Simulation summary

We ran SCAN+rVV10 on Ti3CoPt2Ge3 (R32) (remark: doubtful: it includes the strain energy of another functional's geometry) and found that its energy relative to the composition-weighted average of TiPtGe and TiCoGe in their P-6m2 forms is -9.847 meV per atom.